| Crystal | System | Functional | Remark | Segregation energy at the most stable site, relative to the most stable site in bulk Ru (negative = bound) [eV] |
|---|---|---|---|---|
| Mo at the (11-21)[1-100] symmetric tilt grain boundary in hcp Ru | 1.19 solute atoms per nm² | RPBE | the same calculation in r2SCAN missed its lab check | -0.16 |